Calculated properties

Compound & System & Functional & Remark & Quadrupole coupling C_Q of ⁶⁷Zn [MHz] & Field-gradient asymmetry η \\
\hline
amorphous InGaZnO$_4$ cooled from the melt at 270 K/ps & Zn atom (neighbours O at 1.93, 1.94, 1.98 and 2.02 Å; nearest metal In at 2.93 Å; 3.76 Å from the defect) at an O vacancy (charge +2; the missing O was bonded to 2 In and 2 Zn; nearest metals Zn at 1.6 Å, Zn at 1.9 Å, In at 2.5 Å, In at 2.6 Å and Ga at 3.0 Å) & r2SCAN meta-GGA & such values missed their lab check; a learned potential made the glass; includes a lasting rearrangement of the glass & 25.2 & 0.26 \\